Formula, Symmetry, System, Functional, Result
Ti₃Co₃Ge₂Si, No. 174, at 4 GPa, DFT (PBEsol), ΔV/V_0 -1.994 %
Zn₃Ge₂, No. 127, at 8 GPa, DFT (PBEsol), "near-Fermi-level density of states (DOS, window half-width ≈ 0.2 eV) 0.358 states/eV per atom"